Calculated properties

ordered Sn0.375Si0.625 (space group P3m1) by GFN1-xTB (tight binding) -> bulk modulus 66 GPa
LiLa2ZnGa2 (space group P-6m2) by MACE-MPA-0 (machine-learned potential) (remark: doubtful: it relaxed to a cell whose proportions differ from the given one's by over 8%) -> bulk modulus 44 GPa
half-Heusler ScNiSb by DFT-r2SCAN -> bulk modulus 113 GPa
Mg2HfGeO6 (space group R3) by MACE-MPA-0 (machine-learned potential) -> bulk modulus 150 GPa
LaZnSbO (space group P4/nmm) by SevenNet-l3i5 (machine-learned potential) -> bulk modulus 58 GPa
ZrNb2 (space group Fd-3m) by PET-OMat-S (machine-learned potential) -> bulk modulus 131 GPa
cubic perovskite SrNbO3 (space group Pm-3m) by CHGNet 0.3.0 (machine-learned potential) -> bulk modulus 161 GPa
wurtzite AlSb by DFT (LDA) -> bulk modulus 56 GPa; vs measured: AlSb (zincblende, F-43m): bulk modulus = 58 GPa
In2BP2As (space group Imm2) by PET-OMAD-S (machine-learned potential) -> bulk modulus 78 GPa
Hg4S2SeTe (space group P3m1) by Stillinger-Weber (force field) -> bulk modulus 55 GPa
InAl5P6 (space group Cm) by PET-OMAD-S (machine-learned potential) -> bulk modulus 80 GPa
Ga6P2AsSb3 (space group Pmm2), on the lattice of In6P2AsSb3 by DFT-PBEsol -> bulk modulus 19 GPa
MgZn2SeTe2 (space group Cm) by MACE-MPA-0 (machine-learned potential) -> bulk modulus 43 GPa
TaGeC2 (space group P63mc) by DFT (LDA) -> bulk modulus 188 GPa
ZrWS4 (space group Pc) by PET-MAD-S 1.6 (machine-learned potential) -> bulk modulus 108 GPa
LaBiFe2O6 (space group R3) by MACE-MPA-0 (machine-learned potential) -> bulk modulus 117 GPa
Fe7Ru (space group P-6m2) by PET-OMat-S (machine-learned potential) -> bulk modulus 113 GPa
L12 ScGa3 (space group Pm-3m) by optB86b-vdW -> bulk modulus 77 GPa
löllingite (FeAs2) by DFT-r2SCAN -> bulk modulus 150 GPa
AlBNAs (space group R3m) by DFT (LDA) -> bulk modulus 156 GPa
MgZnSn2O6 (space group R3) by DFT-PBEsol -> bulk modulus 157 GPa
VFePd3Ni3 (space group P-4m2) by SevenNet-l3i5 (machine-learned potential) -> bulk modulus 159 GPa
CuSbTe2 (space group P-4m2) by SevenNet-0 (machine-learned potential) -> bulk modulus 42 GPa
Sn2PbSi5 (space group Cmm2) by MACE-MPA-0 (machine-learned potential) -> bulk modulus 56 GPa
ordered Sn0.625Si0.375 (space group P-43m) by DFT-PBE -> bulk modulus 49 GPa
Mg3P2 (space group P-3m1) by r2SCAN+D3(BJ) -> bulk modulus 69 GPa
NaMg14Ta (space group P-6m2) by MACE-MPA-0 (machine-learned potential) -> bulk modulus 39 GPa
InGaSe3 (space group R32), on the lattice of InGaS3 by DFT-PBEsol -> bulk modulus 136 GPa
HfMoNb2N4 (space group Pmm2) by PET-MAD-S 1.6 (machine-learned potential) -> bulk modulus 246 GPa
L10 FePd by DFT-PBEsol -> bulk modulus 196 GPa
CoNi2Cu (space group C2/m) by EAM (force field) -> bulk modulus 167 GPa
Mg2Cd4SeTe5 (space group Pmm2) by PET-MAD-S 1.6 (machine-learned potential) -> bulk modulus 38 GPa